Simulation summary

Compound, Case, Method, Remark, Energy cost of desorbing the gaseous product from the surface [eV]
"hydroxylated (101) surface of α-cristobalite SiO2, 4.9 OH nm⁻², all single silanols", "reaction O-Hf(NEtMe)3* + AcOH → O-Hf(NEtMe)2(OAc)* + HNEtMe (co-reactant's ligand exchange; following O-H* + Hf(NEtMe)4 → O-Hf(NEtMe)3* + HNEtMe; the grafted Hf is bonded to one O and one OH of the surface), periodic surface cell, 1.63 nm²", rev-vdW-DF2//r2SCAN+rVV10, not checked against measurements; includes a rearrangement after desorption; other bonds change too, -0.19